Computed values

When a surface Al atom (bonded to 3 O, and to O of the adsorbate; 0.5 Å above the adsorbate-free surface's top heavy atom) beside reacted acetic acid (split into C2H3O2 (on Al) and H (on O)) on pristine α-Al2O3(0001) (areal coverage of 0.73 per square nanometer) is calculated with PBEsol ΔSCF on r²SCAN+rVV10 geometries (remark: its calibration, in a metal, may not carry over; other products may be lower), the Al 2p3/2 XPS peak position on a binding-energy scale zeroed at the adsorbate-free surface's vacuum level and calibrated with one measured line is 78.67 eV.
We ran PBEsol ΔSCF on r²SCAN+rVV10 geometries on a surface Al atom (bonded to 3 N, and to O of the adsorbate; 0.1 Å below the adsorbate-free surface's top heavy atom) beside intact adsorbed acetylacetone (enol) on clean AlN(10-10) (areal coverage of 1.08 per square nanometer) (remark: its lab check passed, but had no case like this; its calibration, in a metal, may not carry over; at best metastable, as a reacted form is lower) and found that its Al 2p3/2 XPS peak position on a binding-energy scale zeroed at the adsorbate-free surface's vacuum level and calibrated with one measured line is 78.00 eV.